Cl-saturated Ge(111) (one Cl bonded to each top Ge atom) after 4.8 Cl per nm² has been adsorbed, surface unit cell of 1.25 nm² / r2SCAN+rVV10 (remark: a rebuilt layer, which a real surface needn't reach; from a provisional projection) / average back-bond ICOHP to Ge before surface modification (bonds that stay intact, surface Ge that receives 1 added Cl): -5.24 eV / back-bond strength as mean ICOHP after modification, intact Ge–Ge bonds of surface Ge bonded to 1 added Cl: -4.32 eV